Computed values

When titanium-site indium (In_Ti) (site 2 of 2) in KLaTi2O6 (space group Cm) (1 in every 6 substituted) is calculated with AM05 (remark: doubtful: it includes the strain energy of another functional's geometry), the substitution energy is 6.8 eV. We ran DFT (r2SCAN) on niobium-site tungsten (W_Nb) in ordered Ta0.75Nb0.25As0.75P0.25 (space group C2) (1 in every 4 substituted) (remark: doubtful: it includes the strain energy of another functional's geometry) and found that its substitution energy is 1.8 eV. When carbon-site chlorine (Cl_C) (site 1 of 2) in W2C (ditungsten carbide) (space group P-31m) (1 in every 9 substituted) is calculated with vdW-DF-C09 (remark: doubtful: it includes the strain energy of another functional's geometry), the substitution energy is 5.5 eV. We ran DFT (r2SCAN) on aluminum-site gallium (Ga_Al) (next to 9 Al and 2 Ru) in RuCuAl12 (space group Amm2) (1 in every 48 substituted) and found that its substitution energy is 0.3 eV.